r2SCAN run on cubic cobalt monoaluminide in Pm-3m, #221, interstitial F, 1 bar F2 atmosphere, in the absence of compound formation (remark: not checked against measurements; run without spin, though r2SCAN would give the crystal moments) finished: log10 of the fluorine solubility (atoms per host atom) at 100 °C = -23.6, log10 of the fluorine solubility (atoms per host atom) at 400 °C = -14.7, log10 of the fluorine solubility (atoms per host atom) at 800 °C = -10.6
RPBE on rescaled r²SCAN geometries run on tetragonal iridium dioxide in P4_2/mnm, #136, interstitial F, in equilibrium with HF and H2 at 1 bar each, compound phases excluded (remark: not checked against measurements) finished: log10 of the fluorine solubility (atoms per host atom) at 100 °C = -72.4, log10 of the fluorine solubility (atoms per host atom) at 400 °C = -42.3, log10 of the fluorine solubility (atoms per host atom) at 800 °C = -28.2
r2SCAN run on tetragonal TiAlN2 in I4_1/amd, #141, interstitial F, F_N plus the kicked-out N atom, p_F2 = 1 bar, competing compounds not considered (remark: not checked against measurements) finished: log10 of the fluorine solubility (atoms per host atom) at 100 °C = -30.0, log10 of the fluorine solubility (atoms per host atom) at 400 °C = -18.6, log10 of the fluorine solubility (atoms per host atom) at 800 °C = -13.2
r²SCAN+rVV10 on rescaled r²SCAN geometries run on cubic platinum in Fm-3m, #225, interstitial F, in equilibrium with HF and H2 at 1 bar each, compound phases excluded (remark: not checked against measurements; run without spin, though r2SCAN would give the crystal moments) finished: log10 of the fluorine solubility (atoms per host atom) at 100 °C = -73.3, log10 of the fluorine solubility (atoms per host atom) at 400 °C = -42.6, log10 of the fluorine solubility (atoms per host atom) at 800 °C = -28.2
RPBE on rescaled r²SCAN geometries run on tetragonal Ru2Al3 in I4/mmm, #139, interstitial F, in equilibrium with HF and H2 at 1 bar each, compound phases excluded (remark: not checked against measurements) finished: log10 of the fluorine solubility (atoms per host atom) at 100 °C = -41.2, log10 of the fluorine solubility (atoms per host atom) at 400 °C = -24.6, log10 of the fluorine solubility (atoms per host atom) at 800 °C = -16.8
RPBE on rescaled r²SCAN geometries run on cubic elemental silver in Fm-3m, #225, F–vacancy complex, equilibrium vacancies, 1 bar F2, compound formation excluded (remark: not checked against measurements; it has a very soft mode at the vacancy, so its vibrations are rough; beyond the dilute limit, so only a formal value) finished: log10 of the fluorine solubility (atoms per host atom) at 100 °C = 16.6, log10 of the fluorine solubility (atoms per host atom) at 400 °C = 8.5, log10 of the fluorine solubility (atoms per host atom) at 800 °C = 4.9
r²SCAN+rVV10 on rescaled r²SCAN geometries run on tetragonal titanium monoaluminide in P4/mmm, #123, interstitial F, 1 bar F2 atmosphere, in the absence of compound formation (remark: not checked against measurements; run without spin, though r2SCAN would give the crystal moments; beyond the dilute limit, so only a formal value) finished: log10 of the fluorine solubility (atoms per host atom) at 100 °C = 24.3, log10 of the fluorine solubility (atoms per host atom) at 400 °C = 11.5, log10 of the fluorine solubility (atoms per host atom) at 800 °C = 5.7
RPBE on rescaled r²SCAN geometries run on cubic wolfram in Pm-3n, #223, interstitial F, 1 bar F2 atmosphere, in the absence of compound formation (remark: not checked against measurements) finished: log10 of the fluorine solubility (atoms per host atom) at 100 °C = -39.0, log10 of the fluorine solubility (atoms per host atom) at 400 °C = -23.6, log10 of the fluorine solubility (atoms per host atom) at 800 °C = -16.4
RPBE on rescaled r²SCAN geometries run on cubic trinickel aluminide in Pm-3m, #221, interstitial F, in equilibrium with HF and H2 at 1 bar each, compound phases excluded (remark: not checked against measurements; run without spin, though r2SCAN would give the crystal moments) finished: log10 of the fluorine solubility (atoms per host atom) at 100 °C = -55.0, log10 of the fluorine solubility (atoms per host atom) at 400 °C = -32.6, log10 of the fluorine solubility (atoms per host atom) at 800 °C = -22.1
r²SCAN+rVV10 on rescaled r²SCAN geometries run on hexagonal titanium in P6_3/mmc, #194, interstitial F, 1 bar F2 atmosphere, in the absence of compound formation (remark: not checked against measurements; beyond the dilute limit, so only a formal value) finished: log10 of the fluorine solubility (atoms per host atom) at 100 °C = 50.4, log10 of the fluorine solubility (atoms per host atom) at 400 °C = 26.0, log10 of the fluorine solubility (atoms per host atom) at 800 °C = 14.8
PBEsol on rescaled r²SCAN geometries run on tetragonal copper dialuminide in I4/mcm, #140, interstitial F, in equilibrium with HF and H2 at 1 bar each, compound phases excluded (remark: not checked against measurements) finished: log10 of the fluorine solubility (atoms per host atom) at 100 °C = -3.2, log10 of the fluorine solubility (atoms per host atom) at 400 °C = -3.9, log10 of the fluorine solubility (atoms per host atom) at 800 °C = -4.2
r²SCAN+rVV10 on rescaled r²SCAN geometries run on tetragonal dititanium nitride in P4_2/mnm, #136, interstitial F, 1 bar F2 atmosphere, in the absence of compound formation (remark: not checked against measurements; beyond the dilute limit, so only a formal value) finished: log10 of the fluorine solubility (atoms per host atom) at 100 °C = 35.7, log10 of the fluorine solubility (atoms per host atom) at 400 °C = 18.0, log10 of the fluorine solubility (atoms per host atom) at 800 °C = 9.8
r2SCAN run on orthorhombic titanium disilicide in Fddd, #70, interstitial F, 1 bar F2 atmosphere, in the absence of compound formation (remark: not checked against measurements) finished: log10 of the fluorine solubility (atoms per host atom) at 100 °C = -2.0, log10 of the fluorine solubility (atoms per host atom) at 400 °C = -2.9, log10 of the fluorine solubility (atoms per host atom) at 800 °C = -3.2
RPBE on rescaled r²SCAN geometries run on cubic rhodium aluminide in Pm-3m, #221, interstitial F, 1 bar F2 atmosphere, in the absence of compound formation (remark: not checked against measurements) finished: log10 of the fluorine solubility (atoms per host atom) at 100 °C = -19.9, log10 of the fluorine solubility (atoms per host atom) at 400 °C = -12.9, log10 of the fluorine solubility (atoms per host atom) at 800 °C = -9.6
r2SCAN run on trigonal tantalum heminitride in P-31m, #162, interstitial F, 1 bar F2 atmosphere, in the absence of compound formation (remark: not checked against measurements; beyond the dilute limit, so only a formal value) finished: log10 of the fluorine solubility (atoms per host atom) at 100 °C = 0.5, log10 of the fluorine solubility (atoms per host atom) at 400 °C = -1.9
RPBE on rescaled r²SCAN geometries run on Al3Sc in Pm-3m, interstitial F, under 1 bar each of HF and H2, if no compound forms (remark: not checked against measurements) finished: log10 of the fluorine solubility (atoms per host atom) at 100 °C = -18.1, log10 of the fluorine solubility (atoms per host atom) at 400 °C = -11.8, log10 of the fluorine solubility (atoms per host atom) at 800 °C = -8.7
PBEsol on rescaled r²SCAN geometries run on cubic titanium mononitride in Fm-3m, #225, interstitial F, 1 bar F2 atmosphere, in the absence of compound formation (remark: not checked against measurements) finished: log10 of the fluorine solubility (atoms per host atom) at 100 °C = -42.6, log10 of the fluorine solubility (atoms per host atom) at 400 °C = -25.8, log10 of the fluorine solubility (atoms per host atom) at 800 °C = -18.0
RPBE on rescaled r²SCAN geometries run on cubic cobalt monosilicide in P2_13, #198, interstitial F, 1 bar F2 atmosphere, in the absence of compound formation (remark: not checked against measurements) finished: log10 of the fluorine solubility (atoms per host atom) at 100 °C = -44.6, log10 of the fluorine solubility (atoms per host atom) at 400 °C = -26.6, log10 of the fluorine solubility (atoms per host atom) at 800 °C = -18.3
r2SCAN run on Ta in Im-3m, F trapped at a vacancy, vacancies in equilibrium, under 1 bar of F2, if no compound forms (remark: not checked against measurements; beyond the dilute limit, so only a formal value) finished: log10 of the fluorine solubility (atoms per host atom) at 100 °C = 5.5, log10 of the fluorine solubility (atoms per host atom) at 400 °C = 1.7, log10 of the fluorine solubility (atoms per host atom) at 800 °C = -0.1
r2SCAN run on cubic trimolybdenum silicide in Pm-3n, #223, interstitial F, in equilibrium with HF and H2 at 1 bar each, compound phases excluded (remark: not checked against measurements) finished: log10 of the fluorine solubility (atoms per host atom) at 100 °C = -68.4, log10 of the fluorine solubility (atoms per host atom) at 400 °C = -39.7, log10 of the fluorine solubility (atoms per host atom) at 800 °C = -26.4